Calculated properties

IrLi₂Mg in F4̄3m, cubic by r²SCAN (remark: without LO-TO splitting) -> maximum zone-center phonon frequency (no LO-TO splitting) 401 cm^-1
Ni in Fm-3m, +1.5% biaxial strain in the (110) plane, other dimensions held by ADP (force field) -> strain energy Es 6.380 meV/atom, mean in-plane stress (negative in compression) 6.030 GPa